DFT results

## trigonal BaGaGeH (No. 156)
HISS+SOC results
calculated band gap: 1.0 eV

## MgGa (P-6m2), (11-20) surface, 7.9 Å film
HSE12 results
calculated band gap: 0.0 eV

## monoclinic FePSe (No. 14)
mBJ results
calculated band gap: 0.5 eV

## SrH2S2 (P-3m1), sheet, 2 layers
HSEsol results
calculated band gap: 4.8 eV

## monoclinic ZrTi₂Nb₆ (No. 12), (001)-oriented surface, 14.0 Å film
HSE results
calculated band gap: 0.0 eV

## orthorhombic VCr (No. 65), (010)-oriented surface, 6.2 Å film
r²SCAN results
calculated band gap: 0.0 eV

## trigonal InSnSb (No. 156), (112̄0)-oriented surface, 8.6 Å film
HSE results
calculated band gap: 0.0 eV

## ZrPd2Zn2 (P4/mbm), (100) surface, 11.0 Å film
r2SCAN+SOC results
calculated band gap: 0.0 eV